Computed values

According to DFT-r2SCAN, LaRuC2 [Cmcm] (shear strain of +4.5% between the [001] and [100] directions) has a density of states within about 0.2 eV of the Fermi level of 0.486 states/eV per atom, an energy relative to the unstrained cell of 10.22 meV/atom and a shear stress of 5.019 GPa.
At the r²SCAN-L level, ordered ScSn0.75Ge0.25 [Pmm2] shows a density of states within about 0.2 eV of the Fermi level of 0.583 states/eV per atom.